Relaxed structures from a DFT study of H at the coincidence interface of Cu(111) with N-terminated WC-type TaN(0001)

They can include metastable forms and reference structures, such as a clean host or a free molecule. Learned potentials proposed many of the starting structures, and made any amorphous part.

A periodic cell (Cu84HN36Ta27), relaxed in r2SCAN with the first 30 atoms held:
148
Lattice="7.5849 4.3791 0 -7.5849 4.3791 0 0 0 23.9352" pbc="T T T"
Ta 0.839 1.458 19.832
Ta -1.682 2.921 19.832
Ta 3.375 2.921 19.832
Ta -4.218 4.385 19.832
Ta 0.839 4.386 19.832
Ta 5.896 4.386 19.832
Ta -1.69 5.837 19.832
Ta 3.367 5.837 19.832
Ta 0.846 7.3 19.832
N -3.373 2.922 20.979
N 1.684 2.921 20.979
N -0.844 7.301 20.979
N -0.844 1.462 21.097
N -5.901 4.381 21.088
N -0.844 4.381 21.088
N 4.212 4.381 21.088
N -3.372 5.841 21.097
N 1.684 5.841 21.097
Cu 0.449 0.778 22.65
Cu -0.899 2.923 22.65
Cu 4.158 2.923 22.65
Cu -4.611 5.063 22.65
Cu 0.446 5.063 22.65
Cu 5.502 5.063 22.65
Cu -2.079 5.157 22.65
Cu 2.977 5.157 22.65
Cu 1.63 7.302 22.65
Cu -3.373 2.922 22.855
Cu 1.684 2.921 22.855
Cu -0.844 7.301 22.855
Cu -2.104 2.171 0.837
Cu 0.397 2.197 0.836
Cu 2.956 2.171 0.838
Cu -5.902 4.381 0.771
Cu -3.358 4.397 0.838
Cu -0.845 4.381 0.774
Cu 1.699 4.397 0.838
Cu 4.212 4.381 0.774
Cu 6.756 4.398 0.836
Cu 0.426 6.548 0.837
Cu -2.13 6.576 0.84
Cu 2.926 6.576 0.839
Cu -0.845 1.465 2.896
Cu 1.683 1.457 2.875
Cu -4.639 3.658 2.881
Cu -2.102 3.653 2.881
Cu 0.419 3.656 2.88
Cu 2.957 3.653 2.881
Cu 5.477 3.659 2.88
Cu -3.372 5.843 2.903
Cu -0.846 5.835 2.882
Cu 1.684 5.842 2.903
Cu 4.209 5.836 2.883
Cu 0.428 8.031 2.874
Cu 0.423 0.735 4.933
Cu -3.373 2.926 4.947
Cu -0.844 2.924 4.946
Cu 1.693 2.922 4.946
Cu 4.223 2.929 4.947
Cu -4.633 5.119 4.946
Cu 0.423 5.109 4.947
Cu 5.479 5.119 4.947
Cu -0.836 7.3 4.947
Cu 1.685 7.303 4.947
Cu -2.107 5.114 4.95
Cu 2.95 5.114 4.95
Cu -2.11 2.205 7.015
Cu 0.422 2.225 6.997
Cu 2.977 2.204 7.014
Cu -5.873 4.374 6.981
Cu -3.37 4.396 7.021
Cu -0.842 4.386 7
Cu 1.691 4.388 7.021
Cu 4.217 4.391 7
Cu 6.716 4.375 6.998
Cu -2.101 6.568 7.022
Cu 0.434 6.559 7.014
Cu 2.947 6.568 7.021
H 0.413 0.753 8.073
Cu 1.74 1.461 9.091
Cu -4.633 3.639 9.07
Cu 5.447 3.641 9.075
Cu -2.09 3.677 9.069
Cu 0.406 3.669 9.075
Cu 2.957 3.676 9.069
Cu -3.36 5.84 9.134
Cu -0.823 5.833 9.069
Cu 1.697 5.846 9.135
Cu 4.236 5.823 9.069
Cu 0.438 8.023 9.091
Cu -0.859 1.481 9.164
Cu -3.362 2.92 10.993
Cu 1.687 2.929 10.995
Cu -0.844 7.302 10.996
Cu 0.452 0.783 11.221
Cu -0.889 2.927 11.203
Cu 4.161 2.917 11.199
Cu -4.601 5.064 11.198
Cu 0.456 5.073 11.201
Cu 5.51 5.063 11.202
Cu -2.077 5.159 11.196
Cu 2.98 5.159 11.196
Cu 1.638 7.301 11.198
N -0.844 1.465 12.762
N -5.898 4.384 12.754
N -0.843 4.385 12.751
N 4.213 4.385 12.75
N -3.373 5.844 12.758
N 1.685 5.843 12.758
N -3.371 2.923 12.869
N 1.684 2.925 12.87
N -0.845 7.303 12.87
Ta 0.84 1.457 14.018
Ta -1.681 2.923 14.016
Ta 3.376 2.922 14.014
Ta -4.216 4.385 14.016
Ta 0.84 4.385 14.016
Ta 5.897 4.385 14.017
Ta -1.688 5.837 14.015
Ta 3.368 5.838 14.014
Ta 0.847 7.302 14.016
N -0.843 1.462 15.505
N -3.372 2.922 15.51
N 1.685 2.921 15.51
N -5.9 4.381 15.504
N -0.843 4.382 15.504
N 4.213 4.382 15.503
N -3.372 5.841 15.504
N 1.685 5.841 15.504
N -0.844 7.301 15.51
Ta 0.842 1.462 16.925
Ta -1.687 2.922 16.924
Ta 3.37 2.922 16.923
Ta -4.215 4.381 16.924
Ta 0.842 4.381 16.924
Ta 5.899 4.381 16.924
Ta -1.686 5.842 16.924
Ta 3.371 5.842 16.924
Ta 0.841 7.301 16.924
N -0.844 1.463 18.344
N -3.372 2.922 18.338
N 1.685 2.922 18.338
N -5.9 4.381 18.343
N -0.844 4.381 18.343
N 4.213 4.381 18.343
N -3.372 5.841 18.344
N 1.685 5.841 18.344
N -0.844 7.301 18.338

A periodic cell (Cu83HN36Ta27), relaxed in r2SCAN with the first 30 atoms held:
147
Lattice="7.5849 4.3791 0 -7.5849 4.3791 0 0 0 23.9352" pbc="T T T"
Ta 0.839 1.458 19.832
Ta -1.682 2.921 19.832
Ta 3.375 2.921 19.832
Ta -4.218 4.385 19.832
Ta 0.839 4.386 19.832
Ta 5.896 4.386 19.832
Ta -1.69 5.837 19.832
Ta 3.367 5.837 19.832
Ta 0.846 7.3 19.832
N -3.373 2.922 20.979
N 1.684 2.921 20.979
N -0.844 7.301 20.979
N -0.844 1.462 21.097
N -5.901 4.381 21.088
N -0.844 4.381 21.088
N 4.212 4.381 21.088
N -3.372 5.841 21.097
N 1.684 5.841 21.097
Cu 0.449 0.778 22.65
Cu -0.899 2.923 22.65
Cu 4.158 2.923 22.65
Cu -4.611 5.063 22.65
Cu 0.446 5.063 22.65
Cu 5.502 5.063 22.65
Cu -2.079 5.157 22.65
Cu 2.977 5.157 22.65
Cu 1.63 7.302 22.65
Cu -3.373 2.922 22.855
Cu 1.684 2.921 22.855
Cu -0.844 7.301 22.855
Cu -2.104 2.167 0.845
Cu 0.398 2.195 0.85
Cu 2.952 2.169 0.849
Cu -5.903 4.38 0.781
Cu -3.358 4.395 0.846
Cu -0.845 4.378 0.781
Cu 1.697 4.393 0.85
Cu 4.21 4.378 0.782
Cu 6.754 4.395 0.846
Cu 0.425 6.548 0.846
Cu -2.13 6.573 0.847
Cu 2.925 6.574 0.846
Cu -0.848 1.458 2.919
Cu 1.679 1.453 2.904
Cu -2.102 3.647 2.894
Cu 2.951 3.647 2.904
Cu -4.641 3.656 2.895
Cu 0.416 3.652 2.905
Cu 5.47 3.651 2.897
Cu -3.374 5.838 2.919
Cu -0.846 5.83 2.896
Cu 1.681 5.839 2.919
Cu 4.205 5.83 2.895
Cu 0.424 8.03 2.895
Cu 0.416 0.733 4.977
Cu -3.372 2.917 4.961
Cu -0.841 2.915 4.977
Cu 1.684 2.917 4.989
Cu 4.211 2.915 4.977
Cu -4.634 5.112 4.977
Cu -2.103 5.104 4.966
Cu 0.425 5.109 4.977
Cu 2.943 5.108 4.977
Cu 5.47 5.105 4.966
Cu -0.844 7.297 4.965
Cu 1.685 7.306 4.966
Cu -2.105 2.182 7.035
Cu -5.899 4.394 7.026
Cu -3.365 4.383 7.035
Cu -0.83 4.373 7.026
Cu 4.203 4.373 7.026
Cu 6.731 4.384 7.036
Cu -2.105 6.555 7.037
Cu 0.434 6.576 7.036
Cu 2.944 6.572 7.036
Cu 0.423 2.186 7.074
Cu 2.954 2.191 7.073
Cu 1.683 4.38 7.073
Cu 5.444 3.636 9.078
Cu -4.657 3.658 9.077
Cu -2.088 3.665 9.076
Cu -0.813 5.815 9.078
Cu 4.219 5.815 9.077
Cu 0.428 8.065 9.077
Cu -0.842 1.461 9.152
Cu 1.706 1.476 9.157
Cu 0.427 3.624 9.158
Cu 2.927 3.658 9.156
Cu -3.371 5.838 9.151
Cu 1.688 5.838 9.151
Cu -3.371 2.921 10.987
Cu -0.842 7.3 10.989
Cu 0.451 0.798 11.206
Cu -0.902 2.917 11.214
Cu 4.143 2.911 11.206
Cu -4.601 5.059 11.213
Cu 0.466 5.052 11.206
Cu 5.503 5.06 11.19
Cu -2.074 5.155 11.19
Cu 2.978 5.164 11.214
Cu 1.631 7.303 11.19
H 1.685 2.922 11.8
N -0.835 1.474 12.745
N -5.895 4.397 12.736
N -0.834 4.372 12.736
N 4.199 4.38 12.736
N -3.387 5.844 12.745
N 1.689 5.829 12.745
N 1.685 2.922 12.819
N -3.372 2.923 12.863
N -0.844 7.302 12.859
Ta 0.835 1.449 14.016
Ta -1.682 2.922 14.009
Ta 3.385 2.923 14.016
Ta -4.216 4.385 14.009
Ta 0.835 4.393 14.017
Ta 5.897 4.384 14.007
Ta -1.688 5.838 14.006
Ta 3.369 5.838 14.009
Ta 0.846 7.301 14.006
N -0.845 1.46 15.498
N -3.372 2.922 15.505
N 1.685 2.922 15.485
N -5.901 4.379 15.496
N -0.845 4.383 15.497
N 4.215 4.381 15.497
N -3.37 5.841 15.497
N 1.684 5.843 15.497
N -0.843 7.301 15.506
Ta 0.842 1.462 16.918
Ta -1.687 2.922 16.921
Ta 3.37 2.922 16.918
Ta -4.215 4.381 16.92
Ta 0.842 4.381 16.918
Ta 5.899 4.381 16.92
Ta -1.686 5.842 16.92
Ta 3.37 5.841 16.92
Ta 0.841 7.301 16.92
N -0.843 1.462 18.342
N -3.372 2.921 18.335
N 1.684 2.922 18.334
N -5.901 4.382 18.34
N -0.843 4.381 18.341
N 4.212 4.381 18.34
N -3.373 5.842 18.341
N 1.684 5.84 18.341
N -0.844 7.301 18.336

A slab (Cu84HN36Ta27), relaxed in r2SCAN with the first 30 atoms held:
148
Lattice="7.5849 4.3791 0 -7.5849 4.3791 0 0 0 35.15" pbc="T T F"
Ta 0.838 1.462 13.418
Ta -1.683 2.925 13.418
Ta 3.374 2.925 13.418
Ta -4.218 4.389 13.418
Ta 0.839 4.39 13.418
Ta 5.895 4.39 13.418
Ta -1.69 5.841 13.418
Ta 3.366 5.841 13.418
Ta 0.846 7.304 13.418
N -3.373 2.926 14.565
N 1.684 2.925 14.565
N -0.845 7.305 14.565
N -0.845 1.466 14.683
N -5.901 4.385 14.675
N -0.845 4.385 14.675
N 4.212 4.385 14.675
N -3.373 5.845 14.683
N 1.684 5.845 14.683
Cu 0.448 0.782 16.236
Cu -0.899 2.927 16.236
Cu 4.157 2.927 16.236
Cu -4.612 5.067 16.236
Cu 0.445 5.067 16.236
Cu 5.502 5.067 16.236
Cu -2.08 5.161 16.236
Cu 2.977 5.161 16.236
Cu 1.629 7.306 16.236
Cu -3.373 2.926 16.441
Cu 1.684 2.925 16.441
Cu -0.845 7.305 16.441
H -5.902 4.385 5.386
N -5.902 4.386 6.401
N -0.817 1.435 6.491
N -3.415 2.935 6.491
N 1.697 2.886 6.491
N -0.845 4.385 6.515
N 4.211 4.386 6.49
N -3.415 5.836 6.491
N 1.696 5.886 6.491
N -0.816 7.337 6.492
Ta -1.691 2.92 7.537
Ta 3.378 2.942 7.542
Ta 0.848 4.385 7.537
Ta 5.878 4.386 7.542
Ta 3.378 5.83 7.542
Ta -1.691 5.852 7.536
Ta 0.823 1.496 7.571
Ta -4.181 4.386 7.57
Ta 0.823 7.275 7.57
N -5.901 4.386 9.037
N -0.847 1.477 9.106
N -3.362 2.929 9.106
N 1.675 2.934 9.107
N -0.845 4.385 9.121
N 4.212 4.385 9.114
N -3.362 5.842 9.106
N 1.675 5.837 9.106
N -0.848 7.294 9.107
Ta 0.841 1.466 10.505
Ta -1.687 2.928 10.513
Ta 3.368 2.924 10.51
Ta -4.216 4.385 10.505
Ta 0.839 4.385 10.513
Ta 5.899 4.385 10.51
Ta -1.686 5.844 10.512
Ta 3.368 5.847 10.51
Ta 0.841 7.305 10.505
N -0.843 1.465 11.931
N -3.375 2.927 11.925
N 1.683 2.924 11.925
N -5.901 4.385 11.927
N -0.845 4.386 11.932
N 4.212 4.385 11.929
N -3.375 5.844 11.931
N 1.683 5.847 11.931
N -0.843 7.306 11.925
Cu -5.902 4.384 18.298
Cu -0.845 4.384 18.298
Cu 4.211 4.384 18.298
Cu -2.103 2.174 18.366
Cu 0.398 2.199 18.366
Cu 2.954 2.174 18.366
Cu -3.358 4.4 18.366
Cu 1.698 4.4 18.365
Cu 6.755 4.4 18.366
Cu -2.13 6.578 18.365
Cu 0.425 6.553 18.366
Cu 2.926 6.578 18.365
Cu -0.845 1.465 20.435
Cu 1.68 1.456 20.412
Cu -4.642 3.659 20.412
Cu -2.102 3.655 20.412
Cu 0.415 3.659 20.411
Cu 2.954 3.655 20.412
Cu 5.471 3.659 20.412
Cu -3.374 5.844 20.435
Cu -0.848 5.836 20.412
Cu 1.683 5.844 20.435
Cu 4.208 5.836 20.412
Cu 0.426 8.034 20.412
Cu 0.421 0.733 22.487
Cu -3.372 2.924 22.474
Cu -0.843 2.926 22.487
Cu 1.685 2.924 22.474
Cu 4.213 2.926 22.487
Cu -4.638 5.113 22.487
Cu -2.107 5.113 22.487
Cu 0.419 5.113 22.487
Cu 2.95 5.113 22.487
Cu 5.475 5.113 22.487
Cu -0.843 7.303 22.474
Cu 1.685 7.305 22.487
Cu -2.108 2.194 24.549
Cu 0.422 2.194 24.549
Cu 2.949 2.194 24.549
Cu -3.371 4.382 24.549
Cu 1.685 4.382 24.549
Cu 6.742 4.382 24.549
Cu -2.106 6.574 24.549
Cu 0.42 6.573 24.549
Cu 2.951 6.574 24.549
Cu -5.9 4.383 24.551
Cu -0.843 4.383 24.551
Cu 4.213 4.383 24.551
Cu -0.841 1.465 26.608
Cu 1.688 1.464 26.61
Cu -4.633 3.654 26.61
Cu -2.105 3.654 26.61
Cu 0.424 3.654 26.61
Cu 2.952 3.654 26.61
Cu 5.48 3.654 26.61
Cu -3.369 5.844 26.608
Cu -0.841 5.844 26.61
Cu 1.688 5.844 26.608
Cu 4.216 5.843 26.61
Cu 0.423 8.033 26.61
Cu 0.422 0.734 28.651
Cu -3.37 2.923 28.651
Cu -0.842 2.923 28.651
Cu 1.687 2.923 28.651
Cu 4.215 2.923 28.651
Cu -4.634 5.113 28.651
Cu -2.106 5.113 28.651
Cu 0.422 5.113 28.651
Cu 2.951 5.113 28.651
Cu 5.479 5.112 28.651
Cu -0.841 7.302 28.651
Cu 1.687 7.303 28.651

A slab (Cu83HN36Ta27), relaxed in r2SCAN with the first 30 atoms held:
147
Lattice="7.5849 4.3791 0 -7.5849 4.3791 0 0 0 35.15" pbc="T T F"
Ta 0.838 1.462 13.418
Ta -1.683 2.925 13.418
Ta 3.374 2.925 13.418
Ta -4.218 4.389 13.418
Ta 0.839 4.39 13.418
Ta 5.895 4.39 13.418
Ta -1.69 5.841 13.418
Ta 3.366 5.841 13.418
Ta 0.846 7.304 13.418
N -3.373 2.926 14.565
N 1.684 2.925 14.565
N -0.845 7.305 14.565
N -0.845 1.466 14.683
N -5.901 4.385 14.675
N -0.845 4.385 14.675
N 4.212 4.385 14.675
N -3.373 5.845 14.683
N 1.684 5.845 14.683
Cu 0.448 0.782 16.236
Cu -0.899 2.927 16.236
Cu 4.157 2.927 16.236
Cu -4.612 5.067 16.236
Cu 0.445 5.067 16.236
Cu 5.502 5.067 16.236
Cu -2.08 5.161 16.236
Cu 2.977 5.161 16.236
Cu 1.629 7.306 16.236
Cu -3.373 2.926 16.441
Cu 1.684 2.925 16.441
Cu -0.845 7.305 16.441
H 1.683 2.926 5.387
N 1.683 2.927 6.402
N -0.816 1.498 6.491
N -3.374 2.927 6.49
N -5.888 4.427 6.491
N -0.817 4.354 6.491
N 4.17 4.376 6.491
N 1.697 5.805 6.491
N -3.415 5.855 6.491
N -0.845 7.305 6.515
Ta -1.706 2.926 7.542
Ta -4.207 4.37 7.542
Ta 5.893 4.392 7.535
Ta -1.691 5.839 7.536
Ta 3.378 5.862 7.542
Ta 0.848 7.305 7.536
Ta 0.823 1.436 7.57
Ta 3.404 2.926 7.57
Ta 0.823 4.416 7.571
N 1.683 2.926 9.037
N -0.847 1.455 9.106
N -3.373 2.926 9.114
N -5.91 4.378 9.106
N -0.847 4.397 9.106
N 4.223 4.382 9.106
N -3.362 5.849 9.106
N 1.675 5.853 9.106
N -0.845 7.305 9.121
Ta 0.841 1.466 10.505
Ta -1.686 2.926 10.51
Ta 3.369 2.926 10.505
Ta -4.217 4.387 10.51
Ta 0.841 4.385 10.505
Ta 5.898 4.383 10.512
Ta -1.686 5.847 10.512
Ta 3.368 5.844 10.51
Ta 0.838 7.305 10.512
N -0.843 1.467 11.931
N -3.373 2.926 11.924
N 1.684 2.926 11.922
N -5.902 4.387 11.93
N -0.843 4.385 11.93
N 4.21 4.384 11.93
N -3.375 5.846 11.931
N 1.683 5.843 11.931
N -0.845 7.305 11.928
Cu -5.902 4.385 18.298
Cu -0.845 4.385 18.298
Cu 4.211 4.385 18.299
Cu -2.103 2.175 18.365
Cu 0.399 2.2 18.366
Cu 2.954 2.175 18.366
Cu -3.358 4.401 18.364
Cu 1.699 4.401 18.366
Cu 6.755 4.401 18.365
Cu -2.13 6.579 18.365
Cu 0.426 6.555 18.365
Cu 2.926 6.58 18.365
Cu -0.845 1.467 20.435
Cu 1.682 1.46 20.414
Cu -4.64 3.663 20.411
Cu -2.1 3.656 20.41
Cu 0.417 3.661 20.414
Cu 2.955 3.656 20.414
Cu 5.472 3.66 20.411
Cu -3.372 5.846 20.436
Cu -0.845 5.838 20.411
Cu 1.684 5.847 20.435
Cu 4.208 5.838 20.411
Cu 0.427 8.037 20.41
Cu 0.422 0.739 22.488
Cu -3.37 2.926 22.471
Cu -0.84 2.927 22.488
Cu 1.687 2.927 22.481
Cu 4.214 2.928 22.488
Cu -4.635 5.118 22.489
Cu -2.102 5.114 22.483
Cu 0.423 5.116 22.489
Cu 2.95 5.115 22.488
Cu 5.474 5.114 22.483
Cu -0.842 7.306 22.471
Cu 1.687 7.312 22.482
Cu -2.105 2.195 24.543
Cu -5.897 4.396 24.55
Cu -3.364 4.388 24.544
Cu -0.833 4.384 24.55
Cu 6.742 4.388 24.543
Cu -2.102 6.574 24.544
Cu 0.427 6.58 24.544
Cu 2.951 6.581 24.544
Cu 0.428 2.201 24.558
Cu 2.95 2.2 24.558
Cu 1.689 4.385 24.558
Cu 4.21 4.384 24.55
Cu -0.83 1.474 26.603
Cu 1.69 1.492 26.645
Cu 0.446 3.647 26.645
Cu 2.934 3.647 26.643
Cu -4.634 3.66 26.595
Cu -2.1 3.659 26.594
Cu 5.479 3.66 26.595
Cu -0.839 5.845 26.595
Cu 1.689 5.838 26.604
Cu 4.217 5.845 26.595
Cu -3.376 5.853 26.604
Cu 0.427 8.04 26.595
Cu 0.411 0.717 28.615
Cu -3.368 2.928 28.649
Cu -0.865 2.927 28.615
Cu 4.241 2.926 28.615
Cu -4.619 5.096 28.617
Cu -2.102 5.116 28.644
Cu 0.413 5.14 28.617
Cu 2.963 5.139 28.615
Cu 5.478 5.116 28.642
Cu -0.84 7.307 28.649
Cu 1.688 7.31 28.644
